Computed values

ZrNa2P2 in P-3m1
functional: r2SCAN
net spin moment: 0.00 Bohr magnetons per atom

Zn2Ni4Sc in P42/mnm
functional: r2SCAN
net spin moment: 0.00 Bohr magnetons per atom

TaSe2Cl2 in P-1
functional: r2SCAN+rVV10
net spin moment: 0.00 Bohr magnetons per atom

NaTe2O4Cl in P4/mmm
functional: r2SCAN+rVV10
net spin moment: 0.00 Bohr magnetons per atom

ordered CsI0.5Br0.5 in P4/mmm
functional: r2SCAN+rVV10
net spin moment: 0.00 Bohr magnetons per atom

BiI2O6Br in C2
functional: vdW-DF3-opt2
net spin moment: 0.00 Bohr magnetons per atom

La4C2Br5 in Immm
functional: r2SCAN+rVV10
net spin moment: 0.00 Bohr magnetons per atom

RhCaSi in P213
functional: r2SCAN
net spin moment: 0.00 Bohr magnetons per atom